| Formula | System | Method | Remark | Result |
|---|---|---|---|---|
| gas-phase dissociation Ru(MeCp)(NH2)⁺ → Ru(MeCp)⁺ + NH2 | - | ωB97M-V//ωB97X-D3(BJ) | not checked against measurements | dissociation energy at 0 K 2.67 eV |
| SF6 adsorbed on Si0.5Ge0.5(100)-(2×1), with one H on each dimer atom | coverage 0.82 per nm², intact | r2SCAN+rVV10 | not checked against measurements; one random arrangement of the alloy; at best metastable, as a reacted form is lower in r2SCAN+rVV10 | adsorption energy (negative if bound) -0.25 eV |
| the gas-phase reaction Zr(SMe)4 → Zr(SMe)3 + SMe | - | a collision-limit estimate on ωB97M-V//PBE0-D3(BJ) | not checked against measurements | log10 of an upper bound on the high-pressure rate constant in s⁻¹ (200 °C) -20.3; log10 of an upper bound on the high-pressure rate constant in s⁻¹ (300 °C) -13.5; log10 of an upper bound on the high-pressure rate constant in s⁻¹ (400 °C) -8.7 |
| amorphous InGaZnO_x (In/Ga/Zn molar ratio 4/2/3) | O atom (neighbours In at 2.05 Å (which has 4 O), In at 2.07 Å (6 O), In at 2.10 Å (5 O); 2.6 Å from the defect) at an O vacancy (charge 0; the missing O was bonded to 1 In, 1 Ga and 1 Zn; nearest metals Ga at 1.5 Å, Zn at 1.6 Å, In at 2.1 Å, In at 3.2 Å and In at 3.4 Å) | r2SCAN ΔSCF | not checked against measurements; a learned potential made the glass | core-level O 1s binding-energy shift (relative to its element's mean in the defect-free film) -0.06 eV |